Computed values

## free sheet of graphene, recoil ejection of C from the surface, kick along the outward normal to the C atom, which has 3 C-C bonds to the surface and is outermost, 3.91 nm² cell at 0 K, one trajectory after a recoil of 21.82 eV
r²SCAN molecular dynamics results
kinetic energy of the C along the normal (at 36.93 fs): 1.67 eV
kinetic energy of the C along the normal (at 47.67 fs): 1.48 eV